Calculated properties

According to transition-state theory on HSE06-D3(BJ)//r²SCAN+rVV10 (no better than guessing on published processes), the initial uptake of methylsilane with no inhibitor on bare buckled-dimer Si(100)-p(2×2) vs a-HfO2 (6.7 OH/nm²) (partial pressure of the precursor: 10 Pa) (remark: r2SCAN+rVV10 missed its lab check on sticking probabilities; first steps on ideal surfaces, not a film's selectivity; one patch of a glass that a learned potential made; the limits are for a further step that takes 1 s or no time; this approach missed its lab check on selectivity; uptake on bare Si may be too low) has a log10 relative uptake rate (bare Si vs. HfO2, 600 °C, lower limit) of 2.7 and an upper limit of log10 selectivity (ratio of uptake rates) for bare Si over HfO2 at 600 °C of 3.8.